Computed values

| Compound | Symmetry | Case | Functional | Remark | Result | lab value |
|---|---|---|---|---|---|---|
| Ti₆CoBi₂ | P6̄2m | - | PBEsol | - | calculated density 7.95 g/cc; energy relative to the most stable decomposition products 33 meV per atom; DOS at the Fermi level 0.86 per eV per atom | - |
| CrTiNbO₆ | P4̄2₁m | - | r²SCAN | the magnetic order is undecided | net magnetic moment μ 0.33 μB per atom | - |
| Ca₃AgSn₃ (2 0 1̄) surface | C2/m | - | r²SCAN | - | electron work function 3.04 eV | - |
| Cd₃SiAs₆ | Pnn2 | - | r2SCAN+rVV10 | - | calculated density 5.24 g/cc; energy relative to the most stable decomposition products 78 meV per atom; cohesive energy of the solid 2.79 eV/atom | - |
| hexagonal Ga2S3 | P61 | - | r²SCAN | - | modulus of rigidity (G) 26.7 GPa; tensile modulus 64.7 GPa | - |
| Na₃Li₃As₂ | P2₁/m | - | r²SCAN | - | calculated density 2.46 g/cc; energy relative to the most stable decomposition products 17 meV per atom; cohesive energy of the solid 2.39 eV/atom | - |
| LuCuTe₂ | P3m1 | temperature: 300 | Boltzmann equation in PET-MAD, on a structure that the potential relaxed and DFT didn't | - | mean LTC at 300 K (phonon Boltzmann equation, machine-learned force field) 3.33 W m⁻¹ K⁻¹; maximum directional lattice thermal conductivity κ_lat at T = 300 K (BTE with MLIP force constants) 3.67 W m⁻¹ K⁻¹; lattice thermal conductivity along the least conductive direction at 300 K (BTE, machine-learned potential) 2.66 W m⁻¹ K⁻¹; lattice thermal conductivity anisotropy ratio κ_max/κ_min at 300 K (BTE, machine-learned potential) 1.38; direction-averaged LTC in the isotopically pure limit at 300 K (MLP-based phonon BTE) 3.35 W m⁻¹ K⁻¹; average fractional linewidth Γ/ω at T = 300 K from the phonon BTE with an ML potential 2.30 % | - |
| bismuth pyrotitanate | P3₁ | - | r2SCANh | - | computed energy gap 3.76 eV | Bi2Ti2O7 (pyrochlore, Fd-3m): band gap = 2.8 eV (approximate) |
| RbNbSe3 | P212121 | temperature: 600, bands: hse06, carriers: electrons, doping: 19 | strained cells' levels (r2SCAN, without spin-orbit coupling) | - | deformation potential Ξ of the conduction band 1.8 eV | - |
| HfSiOTe₃ | Cmmm | - | HSE06 | - | computed energy gap 0.90 eV | - |
| CuW₂N₃ | P3̄m1 | - | r²SCAN | without spin-orbit coupling | computed energy gap 0.00 eV | - |
| Ti₂NbGaH | P4/mmm | - | PBEsol | - | calculated density 6.55 g/cc; energy relative to the most stable decomposition products 43 meV per atom; DOS at the Fermi level 0.81 per eV per atom | - |
| SnGe₃Se₄ | R3 | - | B3LYP | - | V/N 30.1 Å³/atom | - |
| CdSb₂Se₂S₂ | R3̄m | - | r2SCAN+D4 | - | ΔH_f -0.41 eV/atom | - |
| CuScO3 | Pnma | - | an independent-particle absorption spectrum (r2SCAN+U+rVV10) | - | photovoltaic efficiency limit for an absorber thickness of 30 nm 27.1 % | - |
| NiGe2 | Fm-3m | - | PBEsol | - | calculated density 7.44 g/cc; energy relative to the most stable decomposition products 16 meV per atom; DOS at the Fermi level 0.36 per eV per atom | - |